| Formula | Symmetry | Case | Method | Remark | Result |
|---|---|---|---|---|---|
| monoclinic niobium tin rhenium selenide (Nb2SnReSe8) | Cm | - | r2SCAN+rVV10 | doubtful: it includes the strain energy of another functional's geometry | ΔE_f -0.61 eV per atom |
| LaScAgGa | - | (110) film, about 13 Å thick, with In for the outermost Ga | r²SCAN | - | density of electronic states g(E) within roughly 0.2 eV on either side of the Fermi level 0.760 states/eV per atom |